DFT (PBEsol) predicts that LiLuTl2 (P4/mmm) has a logarithmic average frequency of the Eliashberg function α²F(ω) with spin-orbit effects of 7.0 meV, a London penetration depth λ$_L$ in the clean limit, including SOC of 45 nm, an intrinsic coherence length ξ$_0$ (SOC included) of 1734 nm and a product λ⟨ω²⟩ of EPC constant and mean square phonon frequency (SOC included) of 55 meV².

DFT (PBEsol) predicts that cubic Laves phase Pt$_2$La has a logarithmic average frequency of the Eliashberg function α²F(ω) with spin-orbit effects of 10.6 meV and a product λ⟨ω²⟩ of EPC constant and mean square phonon frequency (SOC included) of 31 meV².

DFT (PBEsol) gives L12 PbPt$_3$ a logarithmic average frequency of the Eliashberg function α²F(ω) with spin-orbit effects of 7.2 meV and a product λ⟨ω²⟩ of EPC constant and mean square phonon frequency (SOC included) of 16 meV².